Calculated properties

Calculations on Ti diffusion along the Σ5 (310)[001] symmetric tilt grain boundary in fcc Rh with RPBE (remark: the same calculation in r2SCAN missed its lab check) yield a segregation energy relative to the most stable site in bulk Rh (negative = favourable) of -0.15 eV.